First-principles data

Ba2GdPuO6 (Fm-3m)
functional: r²SCAN
enthalpy of formation: -3.30 eV/atom

La4Ag2N (C2/m)
functional: r²SCAN
asymmetry parameter of the electric field gradient at Ag: 0.03
electric field gradient Vzz at N: -0.91 ×10²¹ V/m²
asymmetry parameter of the electric field gradient at N: 0.17
size of the N NMR quadrupolar coupling CQ: 0.449 MHz
highest ν_NQR(N): 0.357 MHz

Cu2(PO4)(OH) (P21/c), at 300 K
functional: r²SCAN
percentage of the inverse lifetime of heat-carrying phonons due to four-phonon collisions: 11
percentage contribution of tunneling to thermal conductivity: 38

BaLaAuS3 (Pnma)
functional: r2SCAN+rVV10
electric field gradient Vzz at Au: 47.4 ×10²¹ V/m²
asymmetry parameter of the electric field gradient at Au: 0.15
size of the Au NMR quadrupolar coupling CQ: 627 MHz
highest ν_NQR(Au): 315 MHz

Y2Co5Zn5 (Pmmm)
functional: r2SCAN with spin–orbit coupling
MAE density: 0.11 MJ/m³
MCA energy: 0.026 meV per magnetic atom
magnetocrystalline anisotropy field μ₀H_A: 0.66 T
hardness parameter κ: 0.87
upper bound on (BH)_max: 38 kJ/m³

Tl2FePd3S6 (P-3m1)
functional: r2SCAN with spin–orbit coupling
orbital contribution to the Fe magnetic moment with spins oriented along [0.03 −0.03 1]: 0.044 μ_B
orbital magnetic moment of iron with spins along [110]: 0.046 μ_B

Fe7SnN2 (P4/mmm)
functional: r2SCAN with spin–orbit coupling
MAE density: 0.34 MJ/m³
MCA energy: 0.035 meV per magnetic atom
magnetocrystalline anisotropy field μ₀H_A: 0.47 T
hardness parameter κ: 0.36
upper bound on (BH)_max: 501 kJ/m³

cadmium tin phosphide (100)/zinc tin arsenide (100) heterojunction, coincidence cell 2
functional: r2SCAN+rVV10 with dielectric-dependent hybrid r2SCAN band edges
remark: not checked against measurements
barrier height for holes going from the film to the substrate: -0.46 eV
barrier height for electrons going from the substrate to the film: 0.20 eV

CaPtCd (Pnma)
functional: r²SCAN
electric field gradient Vzz at Pt: -13.7 ×10²¹ V/m²
asymmetry parameter of the electric field gradient at Pt: 0.95

MnRhZn2 (Fm-3m)
functional: r2SCAN with spin–orbit coupling
orbital magnetic moment of manganese with spins along [1 1 −1]: 0.016 μ_B
orbital magnetic moment of manganese with spins along [1 −1 0]: 0.017 μ_B

LiFe2Br8 (P-1)
functional: r2SCAN+U+rVV10 shifted to the HSE06 gap
n∞: 2.20
ε∞: 4.88
refractive index at 589 nm: 2.14
birefringence Δn at long wavelengths: 0.487
birefringence value (Δn) at λ = 589 nm: 0.528
energy at which direct absorption first reaches 1 per micrometre: 1.36 eV

Ti4MnIr (P4/mmm)
functional: r²SCAN
electric field gradient Vzz at Ir: -12.5 ×10²¹ V/m²
asymmetry parameter of the electric field gradient at Ir: 0.00